First-principles data

r2SCAN with spin-orbit coupling gives CuBaSbSe₃ [Cc] a valley splitting of the valence edge in r2SCAN of 10 meV.